DFT results

gaseous Ir(chd)⁺ (cation of: (1,3-cyclohexadiene)iridium) was studied in ωB97M-V//ωB97X-D3(BJ), where its ground-state spin multiplicity equals 1. gaseous GaCl(OH2) (name: aquachlorogallium) was studied in ωB97M-V//ωB97X-D3(BJ), where its ground-state spin multiplicity equals 1. gaseous MoCpCl(CO)3⁺ (cation of: tricarbonylchloro(cyclopentadienyl)molybdenum) was studied in ωB97M-V//ωB97X-D3(BJ), where its ground-state spin multiplicity equals 2. Within ωB97M-V//ωB97X-D3(BJ), gaseous IrOF3⁻ (anion of: trifluorooxoiridium) (remark: a ground state's spin is unsure) is found to have a ground-state spin multiplicity of 4.